Simulation summary

La2Al3Ge4 in Cmce | DFT-r2SCAN | magnetic moment 0.00 μB/atom
NaAlTi2O6 in R-3 | DFT-r2SCAN | theoretical density 3.79 g/cm3 | ΔE vs. competing phases 47 meV/atom | energy of cohesion 6.21 eV per atom
four-coordinate vacancy in polar HfO2 at a relative chemical potential Δμ(O) of −2 eV | VASP (PBEsol, Makov-Payne) | thermal trap depth (1st electron) 1.94 eV | first-electron lattice relaxation energy E_rel 1.15 eV | optical trap depth of the first electron 3.09 eV | binding energy (BE) 0.000 eV
fourfold F in ZrO2 at Δμ(O) = −2 eV | VASP (PBEsol, Makov-Payne) | thermal trap depth (1st electron) 0.000 eV | first-electron lattice relaxation energy E_rel 0.000 eV | binding energy (BE) 0.000 eV
NpSi3 in Pm-3m | DFT-r2SCAN | maximum local moment m_max 3.07 Bohr magnetons | spontaneous magnetization 0.00 T | spin polarization ratio at the Fermi energy (absolute value) 0.0 % | energy advantage of parallel spin alignment over the best alternative arrangement -280 meV per magnetic atom
rock salt WC | DFT-r2SCAN | magnetic moment 0.00 μB/atom
Mg2OsH6 in Fm-3m, Sc on the Mg site | the study of a defect in HSE06 (on r2SCAN's structures) | donor ionization energy (HSE06) 0.64 eV | min(E_T − E_V, E_C − E_T) for the deepest defect level in HSE06 0.64 eV
Sr2Pt2Cd (0 1 1) in Immm | DFT-PBE | electron work function 3.27 eV
Mg2BeCl6 in P-31m | r2SCAN+rVV10 | formation energy from the elements -1.94 eV per atom
LiPbF3 in Pm-3m | DFT-r2SCAN | clamped-ion dielectric permittivity ε(∞) 3.50 | lowest optical phonon frequency at Γ -85 cm^-1 | maximum zone-center phonon frequency with LO-TO splitting 532 cm^-1
Tl4Al2O5 in C2 | DFT-HSE06 | calculated band-gap energy 2.16 eV
Th2Os in P6/mmm | r2SCAN+rVV10 | magnetic moment 0.00 μB/atom